Computed values

At the SevenNet-0 (machine-learned potential) level, Au3Ag in I4/mmm shows an elastic stiffness constant C44 of 9.70 GPa, a Poisson's ratio (Voigt–Reuss–Hill average) of 0.461, a longitudinal sound velocity v_l (polycrystalline) of 2.901 km s⁻¹, a shear sound speed (polycrystalline) of 0.780 km s⁻¹ and a θ_D from elastic constants of 100.9 K.
At the MACE-MPA-0 (machine-learned potential) level, Ca5SnTl4 in P4/mmm shows an elastic stiffness constant C44 of 22.95 GPa, a Poisson's ratio (Voigt–Reuss–Hill average) of 0.247, a longitudinal sound velocity v_l (polycrystalline) of 2.892 km s⁻¹, a shear sound speed (polycrystalline) of 1.677 km s⁻¹ and a θ_D from elastic constants of 179.5 K.
At the PET-OMat-S (machine-learned potential) level, VC in P-6m2 shows an elastic stiffness constant C44 of 124.6 GPa, a Poisson's ratio (Voigt–Reuss–Hill average) of 0.274, a longitudinal sound velocity v_l (polycrystalline) of 9.613 km s⁻¹, a shear sound speed (polycrystalline) of 5.363 km s⁻¹ and a θ_D from elastic constants of 848.6 K. When VC (Fm-3m) is measured, the Poisson's ratio is 0.22 (298 K).
According to PET-OMat-S (machine-learned potential), IrTa2W2 in I4/mmm has an elastic stiffness constant C44 of 93.62 GPa and a Poisson's ratio (Voigt–Reuss–Hill average) of 0.369.
According to PET-OMat-S (machine-learned potential), Ir8Pt in I4/mmm has an elastic stiffness constant C44 of 219.2 GPa, a Poisson's ratio (Voigt–Reuss–Hill average) of 0.256, a longitudinal sound velocity v_l (polycrystalline) of 5.122 km s⁻¹, a shear sound speed (polycrystalline) of 2.934 km s⁻¹ and a θ_D from elastic constants of 396.8 K.
According to PET-OMAD-S (machine-learned potential), Nb6V in R-3 has an elastic stiffness constant C44 of 30.93 GPa, a Poisson's ratio (Voigt–Reuss–Hill average) of 0.433, a longitudinal sound velocity v_l (polycrystalline) of 4.548 km s⁻¹, a shear sound speed (polycrystalline) of 1.565 km s⁻¹ and a θ_D from elastic constants of 206.3 K.
According to DFT-PBEsol, F6InNiTl in P312 has an elastic stiffness constant C44 of 12.61 GPa, a largest atomic spin magnetic moment of 1.687 μB, a Poisson's ratio (Voigt–Reuss–Hill average) of 0.343, a longitudinal sound velocity v_l (polycrystalline) of 3.188 km s⁻¹, a shear sound speed (polycrystalline) of 1.558 km s⁻¹ and a θ_D from elastic constants of 202.6 K.
At the MACE-MPA-0 (machine-learned potential) level, CaPPd in P63/mmc (fixed SrPdP cell) shows an elastic stiffness constant C44 of 14.77 GPa, a Poisson's ratio (Voigt–Reuss–Hill average) of 0.318, a longitudinal sound velocity v_l (polycrystalline) of 4.147 km s⁻¹, a shear sound speed (polycrystalline) of 2.141 km s⁻¹ and a θ_D from elastic constants of 254.0 K.